DFT results

orthorhombic RbKAgP (Amm2, orthorhombic), Na incorporated on the Rb sublattice (Na$_{\mathrm{Rb}}$), 1-in-8 replacement / optB88-vdW / theoretical widest band gap in the vicinity of the Fermi level: 1.165 eV / theoretical E$_{gap}$ (HOMO-LUMO): 1.165 eV
cubic Zr$_{4}$FeRu$_{3}$Co$_{16}$ (P$\bar{4}$3m, cubic) / PBEsol / ΔE$_{f}$: -0.16 eV/atom
cubic MgCu$_{2}$In(110) surface (Fm$\bar{3}$m, cubic), thickness t = 11.1 Å / PBEsol / work function Φ: 4.22 eV
orthorhombic Y$_{6}$Rh$_{2}$AlIn$_{5}$Ge$_{4}$ (Amm2, orthorhombic) / HSE06 / theoretical band gap: 0.00 eV
rhombohedral CaB$_{2}$GeO$_{6}$ (R$\bar{3}$, rhombohedral), Bi incorporated on the Ge sublattice (Bi$_{\mathrm{Ge}}$), 1-in-4 replacement / r2SCAN / theoretical widest band gap in the vicinity of the Fermi level: 3.422 eV / theoretical E$_{gap}$ (HOMO-LUMO): 0.415 eV
rhombohedral MgHgZn$_{2}$S$_{4}$(11$\bar{2}$0) surface (R3m, rhombohedral), thickness t = 3.9 Å / LDA / electron affinity χ: 3.55 eV
monoclinic CdHg$_{2}$Te$_{3}$(010) surface (Cc, monoclinic), thickness t = 20.7 Å / HISS / electron affinity χ: 4.39 eV
YGaAl2N4 (Pm), Ge substituting for Ga, 1 in 4 / r2SCAN / lattice parameter a: 5.248 Å / b-axis lattice constant: 3.297 Å / c-axis lattice parameter: 5.769 Å / mean distance between the dopant and its 4 nearest neighbours: 1.877 Å / ΔV$_{atom}$/V$_{atom}$: 0.423 %
orthorhombic ScIrGa(001) surface (Pnma, orthorhombic), thickness t = 15.0 Å / PBEsol / mean density of states in a window of roughly ±0.2 eV centred on E$_{F}$: 0.601 states/eV per atom
cubic Ti$_{4}$Rh$_{4}$AsP$_{3}$ (P$\bar{4}$3m, cubic) / TPSS / hole effective mass (harmonic mean over directions): 0.599 m_0 / formation energy referenced to the F$\bar{4}$3m phases of TiRhAs and TiRhP: 3.975 meV/atom
monoclinic RhCoRu$_{2}$Ni$_{2}$ (Cm, monoclinic) / PBEsol (remark: doubtful: it relaxed to a cell whose proportions differ from the given one's by over 8%) / magnetic moment: 0.33 μ_B/atom
trigonal La$_{2}$Pt$_{2}$SbP (P3m1, trigonal) / PBEsol / mean density of states in a window of roughly ±0.4 eV centred on E$_{F}$: 0.409 states/eV per atom